{"formula": "Si", "case": "Au–Bi complex (Au(Si)–Bi(Si))", "xc": "HSE06 hybrid DFT", "remark": "shallow levels aren't counted", "most positive stable net charge [e]": 1, "lowest stable charge state [e]": -1}
{"formula": "CdTe", "case": "substitutional P impurity at the Te site (P(Te))", "xc": "HSE06 hybrid DFT", "remark": "the host may rearrange around P_Te(+1); shallow levels aren't counted", "most positive stable net charge [e]": 1}
{"formula": "GaN", "case": "As–Ga complex (As(N)–Ga(i))", "xc": "HSE06 hybrid DFT", "remark": "shallow levels aren't counted", "most positive stable net charge [e]": 3, "lowest stable charge state [e]": 1}
{"formula": "hexagonal La2O3", "case": "H in an interstitial position (H(i))", "xc": "HSE06 hybrid DFT", "remark": "shallow levels aren't counted", "most positive stable net charge [e]": 1, "lowest stable charge state [e]": -1}
{"formula": "α-quartz GeO2", "sg": "P3121", "case": "N on O's site", "xc": "HSE06 hybrid DFT", "remark": "the host may rearrange around N_O(+2); shallow levels aren't counted", "most positive stable net charge [e]": 2}
{"formula": "bixbyite In2O3", "sg": "Ia-3", "case": "N on O's site next to a vacancy of O", "xc": "HSE06 hybrid DFT", "remark": "the host may rearrange around N_O–v_O(+6); N_O–v_O(+6) may not be converged; shallow levels aren't counted", "most positive stable net charge [e]": 6}
{"formula": "HfSiO4", "sg": "I41/amd", "case": "Al on Si's site next to interstitial H", "xc": "HSE06 hybrid DFT", "remark": "shallow levels aren't counted", "most positive stable net charge [e]": 1, "lowest stable charge state [e]": -2}
{"formula": "AlN", "case": "Be–Ga complex (Be(Al)–Ga(Al))", "xc": "HSE06 hybrid DFT", "remark": "shallow levels aren't counted", "most positive stable net charge [e]": 0, "lowest stable charge state [e]": -1}
{"formula": "tungstenite (WS2)", "sg": "P63/mmc", "case": "C–Nb complex (C(S)–Nb(W))", "xc": "HSE06 hybrid DFT", "remark": "shallow levels aren't counted", "most positive stable net charge [e]": -1, "lowest stable charge state [e]": -2}
{"formula": "HfO2", "sg": "Pca21", "case": "Mg on Hf's site next to Sc on Hf's site", "xc": "HSE06 hybrid DFT", "remark": "the host may rearrange around Mg_Hf–Sc_Hf(+1); shallow levels aren't counted", "most positive stable net charge [e]": 1}
{"formula": "GaAs", "case": "In–Si complex (In(Ga)–Si(As))", "xc": "HSE06 hybrid DFT", "remark": "In_Ga–Si_As(0) may not be converged; shallow levels aren't counted", "most positive stable net charge [e]": 0}
{"formula": "HfZrO4", "sg": "Pc", "case": "Y on Zr's site, an ordered alloy", "xc": "HSE06 hybrid DFT", "remark": "the host may rearrange around Y_Zr(+1); shallow levels aren't counted", "most positive stable net charge [e]": 1}